First-principles data

When Sc2VPO8 [#119] (P = 1.5 GPa) is calculated with hybrid DFT (HSE06), the cell parameter a is 6.684 Å, the lattice parameter c is 5.930 Å, the D_calc is 3.759 g/cm^3, the mean nearest-neighbor separation is 1.701 Å, the minimum first-shell coordination distance d_min of V is 1.686 Å and the distance from vanadium to the furthest atom in its first coordination sphere is 1.686 Å. We ran DFT (PBEsol) on CsRb3Gd4O8 [R-3m] and found that its incompressibility is 83 GPa. When ordered PdS0.5Se0.5 [#115] is calculated with GAM, the incompressibility is 69 GPa. We ran DFT (r2SCAN) on BaMgAg2Al [#119] (uniaxial [110] strain of +0.5%) and found that its strain averaged over the two transverse directions is -0.198 %. We ran BEEF-vdW on Sr2AuZn [P21/m] (-0.75% biaxial strain in the (001) plane) and found that its near-Fermi-level density of states (DOS, window half-width ≈ 0.2 eV) is 0.681 states/eV per atom. When CdSnO2 [#74] is calculated with HSE06+D3, the calculated band gap Eg is 1.30 eV. We ran DFT (PBEsol) on NbPd2Au [#166] and found that its θD from elastic constants is 263.1 K. When BaMgAsF [P4/nmm] is calculated with PET-MAD-S 1.6 (machine-learned potential), the mean atomic volume is 23.1 A^3/atom. We ran HSE03 on LuFeGa5 [#123] and found that its near-Fermi-level density of states (DOS, window half-width ≈ 0.2 eV) is 0.313 states/eV per atom. When YGaO3 [#99] is calculated with vdW-DF, the calculated band gap Eg is 3.31 eV. We ran DFT (r2SCAN) on Ti4CoS8 [#12] and found that its near-Fermi-level density of states (DOS, window half-width ≈ 0.4 eV) is 0.378 states/eV per atom, its DOS spin polarization near EF is -22.96 % and its maximum site-projected spin moment is 1.840 Bohr magnetons. We ran DFT (PBEsol) on Ba3Ag2Bi4 [C2/m] and found that its formation energy from the elements is -0.61 eV atom⁻¹.